Simulation summary

DFT (r2SCAN) gives MgTeO4 (space group P2/c) a static dielectric constant ε0 in the Fröhlich polaron model of 9.7 and an average LO phonon energy of 75 meV.

r2SCAN+rVV10 predicts that Mg2GeO4 (space group Fd-3m, No. 227) has a static dielectric constant ε0 in the Fröhlich polaron model of 7.9 and an average LO phonon energy of 87 meV.